Crystal	Case	Functional	Remark	Result
pristine GaAs (110) facet	Al atom (bonded to 3 C, and to As of the surface) of intact adsorbed AlMe3, coverage 0.74 per nm²	r2SCAN ΔSCF on r2SCAN+rVV10 geometries	not checked against measurements	ΔBE(Al 2p3/2) vs. Al bonded to 3 C in AlMe3(g) -1.17 eV; initial-state part of the Al 2p3/2 shift relative to Al bonded to 3 C in gaseous AlMe3 1.15 eV; final-state relaxation contribution to the Al 2p3/2 XPS shift relative to Al bonded to 3 C in the gas-phase AlMe3 molecule -2.32 eV
amorphous Al2O3 with 7.2 OH groups/nm²	Al atom (in C2H6Al; bonded to 2 C, and to 2 O of the surface) of the adsorbed product of the step O-H* + AlMe3 → O-AlMe2* + CH4, coverage 0.90 per nm²	PBEsol ΔSCF on r2SCAN+rVV10 geometries	not checked against measurements; one small patch, and a learned potential made the glass; the surface is metastable, as it has a lower form; the product may have lower forms	ΔBE(Al 2p3/2) vs. Al bonded to 3 C in AlMe3(g) -0.87 eV
Ru(0001), with a quarter layer of O in hcp hollows (2×2)	Al atom (bonded to C and 2 Cl, and to O of the surface) of intact adsorbed AlMeCl2, coverage 0.99 per nm²	r2SCAN ΔSCF on r2SCAN+rVV10 geometries	not checked against measurements	core-level Al 2p3/2 binding-energy shift (relative to Al bonded to C and 2 Cl in gaseous AlMeCl2, after adding the adsorbate-free surface's work function) -2.14 eV; initial-state part of the Al 2p3/2 shift (relative to Al bonded to C and 2 Cl in gaseous AlMeCl2, after adding the adsorbate-free surface's work function) 0.07 eV; final-state (screening) part of the Al 2p3/2 shift (relative to Al bonded to C and 2 Cl in gaseous AlMeCl2, after adding the adsorbate-free surface's work function) -2.21 eV
α-cristobalite SiO2(101) with 4.9 single silanols per nm²	Al atom (in a molecule with no bond to the surface; bonded to 3 H and N) of intact adsorbed AlH3(NMe3), coverage 0.61 per nm²	HSE06 ΔSCF on r2SCAN+rVV10 geometries	not checked against measurements	core-level Al 2p3/2 binding-energy shift (relative to Al bonded to 3 H and N in gaseous AlH3(NMe3)) 0.84 eV
bare AlN(10-10)	surface Al atom (bonded to 3 N, and to As of the adsorbate; level with the adsorbate-free surface's top heavy atom; one of 2 alike) beside reacted AsH3 (split into AsH2 (on Al) and H (on N)), coverage 1.08 per nm²	HSE06 ΔSCF on r2SCAN+rVV10 geometries	its lab check passed, but had no case like this; other products may be lower	Al 2p3/2 binding energy shift relative to the substrate peak 0.26 eV